Simulation summary

divanadium hydride in I4$_1$/amd, r²SCAN geometry / HSE06 + Boltzmann transport with a constant mean free path (remark: not checked against measurements) / Δρ$_⊥$/ρ$_0$ (orbital, averaged over three axes, Bλ = 100 T·nm) 1.8 % / Δρ$_⊥$/ρ$_0$ (orbital, averaged over three axes, Bλ = 1000 T·nm) 42 % / orbital Δρ$_∥$/ρ$_0$ averaged over three axes at Bℓ = 100 T·nm 0.91 % / orbital Δρ$_∥$/ρ$_0$ averaged over three axes at Bℓ = 1000 T·nm 15 %
Lu$_5$Sn$_3$ in P6$_3$/mcm, r²SCAN geometry / LAK + Boltzmann transport with a constant mean free path (remark: not checked against measurements) / Δρ$_⊥$/ρ$_0$ (orbital, averaged over three axes, Bλ = 100 T·nm) 3.8 % / Δρ$_⊥$/ρ$_0$ (orbital, averaged over three axes, Bλ = 1000 T·nm) 67 % / orbital Δρ$_∥$/ρ$_0$ averaged over three axes at Bℓ = 100 T·nm 1.6 % / orbital Δρ$_∥$/ρ$_0$ averaged over three axes at Bℓ = 1000 T·nm 22 %
As$_2$BaPd$_2$ in P4/mmm, r²SCAN geometry / LAK + Boltzmann transport with a constant mean free path (remark: not checked against measurements) / Δρ$_⊥$/ρ$_0$ (orbital, averaged over three axes, Bλ = 100 T·nm) 0.70 % / Δρ$_⊥$/ρ$_0$ (orbital, averaged over three axes, Bλ = 1000 T·nm) 17 % / orbital Δρ$_∥$/ρ$_0$ averaged over three axes at Bℓ = 100 T·nm 0.15 % / orbital Δρ$_∥$/ρ$_0$ averaged over three axes at Bℓ = 1000 T·nm 3.1 %
γ-zirconium monohydride, r²SCAN geometry / LAK + Boltzmann transport with a constant mean free path (remark: not checked against measurements) / Δρ$_⊥$/ρ$_0$ (orbital, averaged over three axes, Bλ = 100 T·nm) 1.3 % / Δρ$_⊥$/ρ$_0$ (orbital, averaged over three axes, Bλ = 1000 T·nm) 40 % / orbital Δρ$_∥$/ρ$_0$ averaged over three axes at Bℓ = 100 T·nm 0.21 % / orbital Δρ$_∥$/ρ$_0$ averaged over three axes at Bℓ = 1000 T·nm 5.6 %
LaRu3B2 in P6/mmm, r2SCAN structure / LAK + Boltzmann transport with a constant mean free path (remark: not checked against measurements) / Δρ$_⊥$/ρ$_0$ (orbital, averaged over three axes, Bλ = 100 T·nm) 1.5 % / Δρ$_⊥$/ρ$_0$ (orbital, averaged over three axes, Bλ = 1000 T·nm) 37 % / orbital Δρ$_∥$/ρ$_0$ averaged over three axes at Bℓ = 100 T·nm 0.62 % / orbital Δρ$_∥$/ρ$_0$ averaged over three axes at Bℓ = 1000 T·nm 12 %
hafnium diantimonide in Pnnm, DFT-r2SCAN optimised structure, c$_0$ < a$_0$ < b$_0$ / PBEsol + Boltzmann transport with a constant mean free path (remark: not checked against measurements) / Δρ$_⊥$/ρ$_0$ (orbital, averaged over three axes, Bλ = 100 T·nm) 4.1 % / Δρ$_⊥$/ρ$_0$ (orbital, averaged over three axes, Bλ = 1000 T·nm) 100 % / orbital Δρ$_∥$/ρ$_0$ averaged over three axes at Bℓ = 100 T·nm 1.3 % / orbital Δρ$_∥$/ρ$_0$ averaged over three axes at Bℓ = 1000 T·nm 12 %
titanium monosulfide in P-6m2, r²SCAN geometry / r2SCAN + Boltzmann transport with a constant mean free path (remark: not checked against measurements) / Δρ$_⊥$/ρ$_0$ (orbital, averaged over three axes, Bλ = 100 T·nm) 0.97 % / Δρ$_⊥$/ρ$_0$ (orbital, averaged over three axes, Bλ = 1000 T·nm) 67 % / orbital Δρ$_∥$/ρ$_0$ averaged over three axes at Bℓ = 100 T·nm 0.051 % / orbital Δρ$_∥$/ρ$_0$ averaged over three axes at Bℓ = 1000 T·nm 1.4 %
AsNiTa in Pnma, relaxed using the r2SCAN functional, b the shortest axis and c the longest / LAK + Boltzmann transport with a constant mean free path (remark: not checked against measurements) / Δρ$_⊥$/ρ$_0$ (orbital, averaged over three axes, Bλ = 100 T·nm) 8.2 % / Δρ$_⊥$/ρ$_0$ (orbital, averaged over three axes, Bλ = 1000 T·nm) 210 % / orbital Δρ$_∥$/ρ$_0$ averaged over three axes at Bℓ = 100 T·nm 4.1 % / orbital Δρ$_∥$/ρ$_0$ averaged over three axes at Bℓ = 1000 T·nm 50 %
B$_6$Ca$_3$Rh$_8$ in Fmmm, crystal structure from r²SCAN, cell edges a, b, c in order of increasing length / r2SCAN + Boltzmann transport with a constant mean free path (remark: not checked against measurements) / Δρ$_⊥$/ρ$_0$ (orbital, averaged over three axes, Bλ = 100 T·nm) 2.3 % / Δρ$_⊥$/ρ$_0$ (orbital, averaged over three axes, Bλ = 1000 T·nm) 63 % / orbital Δρ$_∥$/ρ$_0$ averaged over three axes at Bℓ = 100 T·nm 0.53 % / orbital Δρ$_∥$/ρ$_0$ averaged over three axes at Bℓ = 1000 T·nm 9.9 %
In$_2$NSr$_4$ in I4$_1$/amd, r²SCAN geometry / LAK + Boltzmann transport with a constant mean free path (remark: not checked against measurements) / Δρ$_⊥$/ρ$_0$ (orbital, averaged over three axes, Bλ = 100 T·nm) 3.7 % / Δρ$_⊥$/ρ$_0$ (orbital, averaged over three axes, Bλ = 1000 T·nm) 100 % / orbital Δρ$_∥$/ρ$_0$ averaged over three axes at Bℓ = 100 T·nm 0.78 % / orbital Δρ$_∥$/ρ$_0$ averaged over three axes at Bℓ = 1000 T·nm 6.4 %
B2 RhTi in Pm-3m, r²SCAN geometry / HSE06 + Boltzmann transport with a constant mean free path (remark: not checked against measurements; the lattice has imaginary phonons at 295 K in one or more functionals) / Δρ$_⊥$/ρ$_0$ (orbital, averaged over three axes, Bλ = 100 T·nm) 0.93 % / Δρ$_⊥$/ρ$_0$ (orbital, averaged over three axes, Bλ = 1000 T·nm) 23 % / orbital Δρ$_∥$/ρ$_0$ averaged over three axes at Bℓ = 100 T·nm 0.36 % / orbital Δρ$_∥$/ρ$_0$ averaged over three axes at Bℓ = 1000 T·nm 9.2 %
Ca$_4$H$_{12}$Rh$_3$ in Im-3m, r²SCAN geometry / PBEsol + Boltzmann transport with a constant mean free path (remark: not checked against measurements) / Δρ$_⊥$/ρ$_0$ (orbital, averaged over three axes, Bλ = 100 T·nm) 1.4 % / Δρ$_⊥$/ρ$_0$ (orbital, averaged over three axes, Bλ = 1000 T·nm) 30 % / orbital Δρ$_∥$/ρ$_0$ averaged over three axes at Bℓ = 100 T·nm 0.12 % / orbital Δρ$_∥$/ρ$_0$ averaged over three axes at Bℓ = 1000 T·nm 0.96 %
CuHf$_5$Sb$_3$ in P6$_3$/mcm, r²SCAN geometry / r2SCAN with spin–orbit coupling + Boltzmann transport with a constant mean free path (remark: not checked against measurements) / Δρ$_⊥$/ρ$_0$ (orbital, averaged over three axes, Bλ = 100 T·nm) 2.7 % / Δρ$_⊥$/ρ$_0$ (orbital, averaged over three axes, Bλ = 1000 T·nm) 55 % / orbital Δρ$_∥$/ρ$_0$ averaged over three axes at Bℓ = 100 T·nm 1.1 % / orbital Δρ$_∥$/ρ$_0$ averaged over three axes at Bℓ = 1000 T·nm 20 %
half-Heusler MgPdSb in F-43m, r²SCAN geometry / r2SCAN with spin–orbit coupling + Boltzmann transport with a constant mean free path (remark: not checked against measurements) / Δρ$_⊥$/ρ$_0$ (orbital, averaged over three axes, Bλ = 100 T·nm) 0.51 % / Δρ$_⊥$/ρ$_0$ (orbital, averaged over three axes, Bλ = 1000 T·nm) 19 % / orbital Δρ$_∥$/ρ$_0$ averaged over three axes at Bℓ = 100 T·nm 0.51 % / orbital Δρ$_∥$/ρ$_0$ averaged over three axes at Bℓ = 1000 T·nm 15 %
Cd$_7$Sc in Cmcm, at the r2SCAN equilibrium geometry, lattice constants ordered a < c < b / LAK + Boltzmann transport with a constant mean free path (remark: not checked against measurements) / Δρ$_⊥$/ρ$_0$ (orbital, averaged over three axes, Bλ = 100 T·nm) 4.2 % / Δρ$_⊥$/ρ$_0$ (orbital, averaged over three axes, Bλ = 1000 T·nm) 82 % / orbital Δρ$_∥$/ρ$_0$ averaged over three axes at Bℓ = 100 T·nm 2.2 % / orbital Δρ$_∥$/ρ$_0$ averaged over three axes at Bℓ = 1000 T·nm 33 %
Y2AlGe3 in Pnma, r2SCAN structure, axes b < a < c / LAK + Boltzmann transport with a constant mean free path (remark: not checked against measurements) / Δρ$_⊥$/ρ$_0$ (orbital, averaged over three axes, Bλ = 100 T·nm) 2.5 % / Δρ$_⊥$/ρ$_0$ (orbital, averaged over three axes, Bλ = 1000 T·nm) 50 % / orbital Δρ$_∥$/ρ$_0$ averaged over three axes at Bℓ = 100 T·nm 1.1 % / orbital Δρ$_∥$/ρ$_0$ averaged over three axes at Bℓ = 1000 T·nm 21 %
Mg$_3$Ru$_2$ in P4$_1$32, r²SCAN geometry / r2SCAN + Boltzmann transport with a constant mean free path (remark: not checked against measurements) / Δρ$_⊥$/ρ$_0$ (orbital, averaged over three axes, Bλ = 100 T·nm) 0.82 % / Δρ$_⊥$/ρ$_0$ (orbital, averaged over three axes, Bλ = 1000 T·nm) 40 % / orbital Δρ$_∥$/ρ$_0$ averaged over three axes at Bℓ = 100 T·nm 0.52 % / orbital Δρ$_∥$/ρ$_0$ averaged over three axes at Bℓ = 1000 T·nm 13 %
IrSnZr in P-62c, r²SCAN geometry / HSE06 + Boltzmann transport with a constant mean free path (remark: not checked against measurements) / Δρ$_⊥$/ρ$_0$ (orbital, averaged over three axes, Bλ = 100 T·nm) 1.4 % / Δρ$_⊥$/ρ$_0$ (orbital, averaged over three axes, Bλ = 1000 T·nm) 54 % / orbital Δρ$_∥$/ρ$_0$ averaged over three axes at Bℓ = 100 T·nm 0.49 % / orbital Δρ$_∥$/ρ$_0$ averaged over three axes at Bℓ = 1000 T·nm 16 %
BCoRe in Pnma, relaxed using the r2SCAN functional, b the shortest axis and c the longest / r2SCAN with spin–orbit coupling + Boltzmann transport with a constant mean free path (remark: not checked against measurements) / Δρ$_⊥$/ρ$_0$ (orbital, averaged over three axes, Bλ = 100 T·nm) 2.0 % / Δρ$_⊥$/ρ$_0$ (orbital, averaged over three axes, Bλ = 1000 T·nm) 51 % / orbital Δρ$_∥$/ρ$_0$ averaged over three axes at Bℓ = 100 T·nm 0.50 % / orbital Δρ$_∥$/ρ$_0$ averaged over three axes at Bℓ = 1000 T·nm 8.8 %
In$_9$La$_{11}$Ni$_4$ in Cmmm, DFT-r2SCAN optimised structure, c$_0$ < a$_0$ < b$_0$ / r2SCAN with spin–orbit coupling + Boltzmann transport with a constant mean free path (remark: not checked against measurements) / Δρ$_⊥$/ρ$_0$ (orbital, averaged over three axes, Bλ = 100 T·nm) 4.5 % / Δρ$_⊥$/ρ$_0$ (orbital, averaged over three axes, Bλ = 1000 T·nm) 110 % / orbital Δρ$_∥$/ρ$_0$ averaged over three axes at Bℓ = 100 T·nm 1.8 % / orbital Δρ$_∥$/ρ$_0$ averaged over three axes at Bℓ = 1000 T·nm 21 %
Ba$_3$Hg$_{10}$In in Immm, crystal structure from r²SCAN, cell edges a, b, c in order of increasing length / r2SCAN + Boltzmann transport with a constant mean free path (remark: not checked against measurements) / Δρ$_⊥$/ρ$_0$ (orbital, averaged over three axes, Bλ = 100 T·nm) 6.0 % / Δρ$_⊥$/ρ$_0$ (orbital, averaged over three axes, Bλ = 1000 T·nm) 130 % / orbital Δρ$_∥$/ρ$_0$ averaged over three axes at Bℓ = 100 T·nm 3.3 % / orbital Δρ$_∥$/ρ$_0$ averaged over three axes at Bℓ = 1000 T·nm 40 %
As$_4$MgRh$_6$ in P-6m2, r²SCAN geometry / r2SCAN with spin–orbit coupling + Boltzmann transport with a constant mean free path (remark: not checked against measurements) / Δρ$_⊥$/ρ$_0$ (orbital, averaged over three axes, Bλ = 100 T·nm) 3.2 % / Δρ$_⊥$/ρ$_0$ (orbital, averaged over three axes, Bλ = 1000 T·nm) 80 % / orbital Δρ$_∥$/ρ$_0$ averaged over three axes at Bℓ = 100 T·nm 2.0 % / orbital Δρ$_∥$/ρ$_0$ averaged over three axes at Bℓ = 1000 T·nm 26 %
platinum digermanide in Pnnm, DFT-r2SCAN optimised structure, c$_0$ < a$_0$ < b$_0$ / PBEsol + Boltzmann transport with a constant mean free path (remark: not checked against measurements) / Δρ$_⊥$/ρ$_0$ (orbital, averaged over three axes, Bλ = 100 T·nm) 1.8 % / Δρ$_⊥$/ρ$_0$ (orbital, averaged over three axes, Bλ = 1000 T·nm) 57 % / orbital Δρ$_∥$/ρ$_0$ averaged over three axes at Bℓ = 100 T·nm 0.69 % / orbital Δρ$_∥$/ρ$_0$ averaged over three axes at Bℓ = 1000 T·nm 16 %
monoclinic cobalt monogermanide, crystal structure from r²SCAN, cell edges b, c, a in order of increasing length / r2SCAN with spin–orbit coupling + Boltzmann transport with a constant mean free path (remark: not checked against measurements) / Δρ$_⊥$/ρ$_0$ (orbital, averaged over three axes, Bλ = 100 T·nm) 0.60 % / Δρ$_⊥$/ρ$_0$ (orbital, averaged over three axes, Bλ = 1000 T·nm) 20 % / orbital Δρ$_∥$/ρ$_0$ averaged over three axes at Bℓ = 100 T·nm 0.32 % / orbital Δρ$_∥$/ρ$_0$ averaged over three axes at Bℓ = 1000 T·nm 11 %